Computed values

SiO$_{2}$(101) (α-cristobalite, 4.9 single silanols/nm²), band of the Si-O stretch of OH bonded to Si (mixed with the motion of the slab's own bonds; the higher in wavenumber of 2 such; 2 modes per cell) at the reacting site after the step O-SiMe3* + SiH2Cl2 → O-SiH2Cl* + SiMe3Cl (earlier: SiMe3(NMe2) binds at O-H and loses NMe2 as HNMe2), in-plane cell area of 1.6 nm²
functional: DFT (PBEsol)
remark: not checked against measurements; the product may have lower forms
IR intensity per cell with the field normal to the surface: 21 km/mol

hydroxylated alpha-Al$_{2}$O$_{3}$ (0001) carrying 15.3 × 10¹⁴ bridging OH/cm², band of the rock of CH2 bonded to two C (the lower in wavenumber of 2 such; one mode per cell) at the reacting site after the step Ru(chd)(CO)3 → Ru(chd)(CO)2* + CO (chd = 1,3-cyclohexadiene), in-plane cell area of 1.4 nm²
functional: r²SCAN+rVV10
remark: not checked against measurements; the product may have lower forms
IR intensity per cell with the field normal to the surface: 0.4 km/mol

β-Si3N4(0001) with 6.0 NH2 and 6.0 NH per nm², band of the symmetric Si-N stretch of NH bonded to two Si (mixed with the rock of SiH3 bonded to N; skeletal bend at SiH3 bonded to N; one mode per cell) at the reacting site after the step N-H* + SiH3(NiPr2) → N-SiH3* + HNiPr2, 1.5 nm² cell
functional: rev-vdW-DF2
remark: not checked against measurements; the product may have lower forms
IR intensity per cell with the field normal to the surface: 10 km/mol

Si(100)-(2×1):H,OH (one of each per dimer, OH at the same end of every dimer in a row), band of the Si-O stretch of OH bonded to Si (mixed with the motion of the slab's own bonds; 4 modes per cell), in-plane cell area of 1.2 nm²
functional: DFT (PBEsol)
remark: not checked against measurements; rough, from few k-points
infrared intensity per cell, sum of the two in-plane polarizations: 310 km/mol

H/Ge(111) at 1 ML coverage (one H atop each surface Ge), band of the bend of GeH bonded to three Ge (8 modes per cell) at the reacting site after the step Ge-H* + SiMe3(NMe2) → Ge-SiMe3* + HNMe2, in-plane cell area of 1.2 nm²
functional: DFT (PBEsol)
remark: not checked against measurements; the product may have lower forms
IR intensity per cell with the field normal to the surface: 0.5 km/mol

amorphous InGaZnO4 with 6.9 OH per nm², band of the scissor of SiH2 bonded to two O (one mode per cell) at the reacting site after the step O-H* + O-SiH2(NEt2)* → (O)2SiH2* + HNEt2 (earlier: SiH2(NEt2)2 binds at O-H and loses NEt2 as HNEt2), 1.2 nm² cell
functional: DFT (PBEsol)
remark: not checked against measurements; one small patch, and a learned potential made the glass; the product may have lower forms; rough, from few k-points
infrared intensity per cell, sum of the two in-plane polarizations: 180 km/mol

hydroxylated monoclinic HfO$_{2}$(-111) slab carrying 2.3 bridging and 2.3 terminal OH groups per square nanometer, band of the Al-C stretch of CH3 bonded to Al (mixed with the skeletal bend at Al bonded to two C and two O; rock of CH3 bonded to Al; one mode per cell) at the reacting site after the step O-H* + AlMe3 → O-AlMe2* + CH4, in-plane cell area of 1.3 nm²
functional: DFT (PBEsol)
remark: not checked against measurements; the product may have lower forms
IR intensity per cell with the field normal to the surface: 0.7 km/mol

(-111)-oriented monoclinic ZrO$_{2}$ with a bare surface, band of the rock of CH3 bonded to Si (the higher in wavenumber of 2 such; 3 modes per cell) at the reacting site after the step SiMe3(NMe2) → SiMe3* + NMe2*, in-plane cell area of 1.3 nm²
functional: rev-vdW-DF2
remark: not checked against measurements; the product may have lower forms
IR intensity per cell with the field normal to the surface: 19 km/mol